First-principles data

Formula & System & Method & Nearest-neighbor Mn-Mo distance (shortest) [angstrom] & QTAIM (Bader) atomic charge of the Mn solute [e] & Expansion normal to the boundary relative to the clean boundary [angstrom] \\
\hline
Mn-decorated Σ9 (114)[1$\bar{1}$0] symmetric tilt grain boundary in bcc Mo & substituting for Mo, 2.37 solute atoms per nm² & DFT-r2SCAN & 2.45 & -0.18 & -0.12 \\